| formula | symmetry | method | r2SCAN gap with the coupling [eV] |
|---|---|---|---|
| C6H12ClNO2 | P2_1 | r2SCAN+SOC | 5.47 |
| C13H10BrN3O | P-1 | r2SCAN+SOC | 3.35 |
| LaInGeSe4 | P2_1 | r2SCAN+SOC | 1.17 |
| Na2WS4 | I-42m | r2SCAN+SOC | 1.50 |